First-principles data

Crystal; Symmetry; Case; Method; Remark; Result
Mo2WS3Se3; Cm, #8; -; optB88-vdW; doubtful; average electron effective mass 0.60 mₑ
(11-20)-oriented bismuth antimonide surface; R3m, #160; slab thickness = 11.2 Å; HSE06@PBE; doubtful: the step to a band edge, which was taken from another method's bands, may not hold here; E_vac − E_VBM 4.43 eV
(010)-oriented ordered Hf0.5Zr0.5O2 surface; Pmmn, #59; slab thickness = 5.4 Å; CHGNet 0.3.0 (machine-learned potential); -; surface energy γ 1.34 J/m^2
B2 CdSr; -; -; DFT-PBE; -; "DOS within ~0.4 eV of EF 0.751 states/eV per atom; free-carrier plasma energy averaged over all directions 4.778 eV; product of resistivity and electron mean free path, averaged over directions 14.92 10⁻¹⁶ Ω m²"
ordered NiGe0.5Si0.5; P2_1/m, #11; -; rev-vdW-DF2; -; DOS within ~0.2 eV of EF 0.307 states/eV per atom
(100)-oriented Al3Ga2InSb6 surface; C2, #5; slab thickness = 6.7 Å; PET-OMAD-S+D3(BJ) (machine-learned potential); -; surface energy γ 0.80 J/m^2
(0001)-oriented A-gadolinium oxide surface; -; slab thickness = 17.5 Å; MACE-MPA-0 (machine-learned potential); -; surface energy γ 0.79 J/m^2
(001)-oriented nickel monosilicide surface; Pmmn, #59; slab thickness = 18.7 Å; DFT (r2SCAN); -; DOS within ~0.2 eV of EF 0.322 states/eV per atom